DFT results

3R-tantalum diselenide (R3m, #160); r²SCAN+rVV10; magnetic moment per atom: 0.00 μB/atom
CoPdRh2O6 (Cmmm); r²SCAN+U; magnetic moment per atom: 0.14 μB/atom